First-principles data

GGA-PBE run on NiAs-type CrTe (P63/mmc), +1% biaxial strain in the (0001) plane (remark: not the ground state) finished: lattice constant a = 4.188 Å, lattice parameter c = 5.926 Å, mass per unit volume = 6.625 g/cm^3, average distance from each atom to its closest neighbor = 2.836 Å, minimum distance from Cr to its nearest neighbors = 2.836 Å, d_max from Cr to its first coordination shell = 2.963 Å [lab value: unstrained CrTe (NiAs type, P63/mmc): a = 3.978, c = 6.228 Å (298 K)]
r²SCAN run on BaPbSn2O6 (Amm2) finished: lattice constant a = 8.222 Å, b = 5.813 Å, lattice parameter c = 5.845 Å, mass per unit volume = 8.060 g/cm^3, average distance from each atom to its closest neighbor = 2.169 Å, minimum distance from Pb to its nearest neighbors = 2.441 Å
GGA-PBE run on ordered W₀.₇₅Mo₀.₂₅O₃ (P4), (001) in-plane biaxial strain of +0.75% finished: lattice constant a = 5.331 Å, mass per unit volume = 6.055 g/cm^3, average distance from each atom to its closest neighbor = 1.824 Å, minimum distance from Mo to its nearest neighbors = 1.723 Å, d_max from Mo to its first coordination shell = 1.907 Å, out-of-plane strain ε⊥ for the (001) orientation = -0.265 %
r²SCAN run on In₂NPSr₄ (Amm2) finished: lattice constant a = 5.506 Å, b = 3.914 Å, lattice parameter c = 22.37 Å, mass per unit volume = 4.306 g/cm^3, average distance from each atom to its closest neighbor = 2.837 Å
PBE+U run on GdAgCl4 (Pbcn) finished: lattice constant a = 6.258 Å, b = 15.98 Å, lattice parameter c = 6.756 Å
GGA-PBE run on ordered In₀.₅Ga₀.₅AlO₃ (R3) finished: lattice constant a = 5.053 Å, lattice parameter c = 13.72 Å, mass per unit volume = 5.491 g/cm^3, average distance from each atom to its closest neighbor = 1.930 Å
PBE+D3(BJ) run on ordered SnS₁.₂₅Se₀.₇₅ (P3m1), (0001) in-plane biaxial strain of +2.4% finished: lattice constant a = 3.819 Å, lattice parameter c = 23.13 Å, mass per unit volume = 4.957 g/cm^3, average distance from each atom to its closest neighbor = 2.652 Å, minimum distance from Se to its nearest neighbors = 2.717 Å, d_max from Se to its first coordination shell = 2.725 Å
GGA-PBEsol run on TaWCo6 (P-6m2) finished: lattice constant a = 5.071 Å, lattice parameter c = 4.069 Å, mass per unit volume = 13.16 g/cm^3, average distance from each atom to its closest neighbor = 2.455 Å, minimum distance from Co to its nearest neighbors = 2.404 Å, d_max from Co to its first coordination shell = 2.667 Å